According to r2SCAN, the (10-10) surface of Ti2V2AlC3 (P63/mmc) has a surface energy γ of 2.21 J/m2.
At the r2SCAN level, pyrochlore Gd₂Hf₂O₇ (211) shows a surface energy γ of 1.87 J/m2.
According to r2SCAN, Zn₂Ge₃O₈ (001) (Pmn2₁) (remark: may be polar) has a surface energy γ of 1.09 J/m2.
At the r2SCAN level, the (0001) face of magnesium tungsten nitride (MgWN₂) (R3m) (remark: may be polar) shows a surface energy γ of 2.68 J/m2.
At the r2SCAN level, the (11-21) face of iron ruthenium phosphide (FeRuP) (P-62m) shows a surface energy γ of 1.66 J/m2.
At the r2SCAN level, the (10-12) face of vanadium technetium silicide (VTcSi₄) (P6₄22) shows a surface energy γ of 2.11 J/m2.
At the r2SCAN level, the (201) face of titanium osmium germanide (Ti₄Os₅Ge) (C2/m) shows a surface energy γ of 3.03 J/m2.
At the r²SCAN+U+rVV10 level, the (001) surface of Bi3CuO5 (P21/m) shows a surface energy γ of 0.24 J/m2.
At the r2SCAN level, the (0001) surface of Ta3InC2S2 (P63/mmc) shows a surface energy γ of 0.31 J/m2.
At the r²SCAN+rVV10 level, the (10-3) face of magnesium cadmium indium iodide (MgCdIn₂I₆) (P2₁/m) shows a surface energy γ of 0.21 J/m2.
According to r2SCAN, the (111) face of silver bismuth niobium oxide (AgBi₅Nb₄O₁₈) (Pmc2₁) has a surface energy γ of 0.86 J/m2.
According to r²SCAN+rVV10, the (110) face of thallium copper vanadium selenide (Tl₂CuVSe₄) (C2) (remark: may be polar) has a surface energy γ of 0.40 J/m2.
According to r2SCAN, the (113) face of nickel palladium silicide (Ni₆PdSi) (P4/mmm) has a surface energy γ of 2.04 J/m2.
At the r2SCAN level, the (010) face of aluminum fluoride (Al₆F₁₉) (P1) shows a surface energy γ of 0.87 J/m2.
At the r2SCAN level, the (100) surface of Be2SnSiAs4 (I-4) shows a surface energy γ of 0.95 J/m2.
According to r²SCAN+rVV10, the (023) surface of Tl2WO4 (C2221) has a surface energy γ of 0.32 J/m2.